compound; system; theory; remark; result
InGaZnO₄ with an amorphous structure; "Zn atom (bonded to 4 O; 3.46 Å from the defect) at an O vacancy holding two H (charge +2; as one H on metal and a hydroxyl; the missing O was bonded to 3 In; nearest metals In at 2.0 Å, In at 2.1 Å, In at 2.3 Å, Zn at 3.1 Å and In at 3.2 Å)"; LAK on r2SCAN geometries; "such values missed their lab check; a learned potential made the glass"; quadrupole coupling C_Q of ⁶⁷Zn 24.3 MHz
amorphous oxide with a metal composition of In:Ga:Zn = 2:1:2; "Zn atom (neighbours O at 1.91, 1.99, 1.99 and 2.01 Å; nearest metal Zn at 2.83 Å; 3.65 Å from the defect) at interstitial H (charge +1; as a hydroxyl; nearest metals Zn at 2.5 Å, Zn at 2.5 Å, Zn at 2.5 Å, In at 2.6 Å and In at 2.7 Å)"; HSE06 on r2SCAN geometries; "such values missed their lab check; a learned potential made the glass; the structure isn't a minimum in HSE06"; "quadrupole coupling C_Q of ⁶⁷Zn 16.5 MHz; field-gradient asymmetry η 0.74"